Computed values

DFT (PBE) gives Cl substituting for O (site 4 of 6) in Mg3GaAlO6 [R3m] (1 in 24) a substitution energy of 7.00 eV.
DFT (PBE) predicts that O at the C position in Zr₃CN [#161] (1 of 6 replaced) has a substitution energy of -3.84 eV.
r²SCAN+rVV10 predicts that O at the C position in hexagonal tungsten carbide [#187] (1 of 18 replaced) has a substitution energy of -1.92 eV.
PET-OMat-S (machine-learned potential) gives Se at the As position in GaAlAsSb [#160] (1 in every 7, with +2% equibiaxial strain parallel to (0001) in the ordered crystal's frame) a substitution energy of -0.08 eV.
DFT (PBE) gives Cd at the Zn position (site 2 of 6) in Zn₆S₅Se [#156] (1 of 18 replaced) a substitution energy of 0.43 eV.
MACE-MPA-0 (machine-learned potential) gives Sn at the Hf position in hafnium mononitride [#225] (1 of 16 replaced) a substitution energy of 6.36 eV.
DFT (PBEsol) gives Sb substituting for P (site 2 of 2) in Ti2P [P31m] (1 in 9) a substitution energy of 2.13 eV.
PBE+D3(BJ) gives Ga at the Al position (site 2 of 5) in CuAl₇ [#10] (1 of 28 replaced) (remark: doubtful: it includes the strain energy of another functional's geometry) a substitution energy of 0.06 eV.
PET-MAD-S 1.6 (machine-learned potential) predicts that Al substituting for Si (site 2 of 6) in Si3CGe2 [Cm] (1 in 18) has a substitution energy of -0.21 eV.
optB88-vdW gives Sn at the As position in cubic boron arsenide (1 of 27 replaced) (remark: doubtful: it includes the strain energy of another functional's geometry) a substitution energy of 2.24 eV.
MACE-MPA-0 (machine-learned potential) gives O substituting for N in Hf4C3N [P4/mmm] (under +1.6% of biaxial strain in the (001) plane, 1 in 4) a substitution energy of -1.70 eV.
DFT (PBE) gives Pb substituting for Ba in cubic perovskite BaRuO3 [Pm-3m] (1 in 7) (remark: doubtful: it includes the strain energy of another functional's geometry) a substitution energy of 4.49 eV.